1. Cs3SbTe3 (R3m, #160): r2SCAN a-axis length 12.24 angstrom, unit cell dimension c 7.846 angstrom
2. Zn3HgS4 (P63mc): r2SCAN cell volume per atom 21.0 Å3/atom
3. CrPt5 (P-62m, #189): r2SCAN density of states N(E) averaged over approximately E_F ± 0.4 eV 1.211 states/eV per atom, spin polarisation near the Fermi level 42.80 %, maximum spin magnetic moment on a single atom 3.261 μ_B
4. Co4PdNi (Amm2, #38): EAM (force field) lowest zone-centre optic mode frequency (negative when imaginary) 84.54 1/cm
5. (11-20)-oriented La2Zr3Zn2 surface (R3m, #160), 5.1 Å slab: vdW-DF-cx calculated band gap 0.00 eV
6. (010)-oriented CuSnBiTe3 surface (P21/m, #11), 8.5 Å slab: BEEF-vdW electron affinity (EA) 4.11 eV
7. (100)-oriented ZrTiAg surface (I4mm, #107), 9.3 Å slab: v2-sregTM density of states N(E) averaged over approximately E_F ± 0.2 eV 1.192 states/eV per atom
8. AlAsSiS, sheet: GAM (remark: doubtful) ionization potential (IP) 5.67 eV
9. (100)-oriented ordered Cd0.4Zn0.6S0.8Se0.2 surface (I-4m2, #119), 5.9 Å slab: N12 (remark: doubtful: it includes the strain energy of another functional's geometry) surface energy σ 0.38 J/m²
10. MnPdNiAu (I-4m2, #119): vdW-DF2 density of states N(E) averaged over approximately E_F ± 0.4 eV 0.874 states/eV per atom, maximum spin magnetic moment on a single atom 3.830 μ_B
11. Mg14NiSn (P-6m2, #187), neutral antisite nickel on the magnesium sublattice (next to 10 Mg, 1 Ni and 1 Sn), 32-atom simulation cell: HSE06 density of states N(E) averaged over approximately E_F ± 0.4 eV 0.306 states/eV per atom
12. In2GaPSb2 (P3m1), (11-20) surface, 8.7 Å film: WC (remark: doubtful: it includes the strain energy of another functional's geometry) surface energy σ 0.49 J/m²
13. Zn2SnSe4 (P-42m, #111), neutral tin self-interstitial, 28-atom simulation cell: HSE06 calculated widest band gap in the vicinity of the Fermi level 0.564 eV, calculated occupied-unoccupied gap 0.564 eV
14. Ba3Sr2Sb3 (P63/mcm, #193), neutral antisite barium on the strontium sublattice, relative to the pure elements, supercell of 32 atoms: r2SCAN+D3(BJ) defect formation energy -0.08 eV
15. (100)-oriented BaCuBSe3 surface (C2/m, #12), 5.1 Å slab: HSE12s+SOC (remark: doubtful: it includes the strain energy of another functional's geometry) surface energy σ 0.28 J/m²
16. Sr4Ca3Au2 (C2/m): AM05 lowest zone-centre optic mode frequency (negative when imaginary) 41.02 1/cm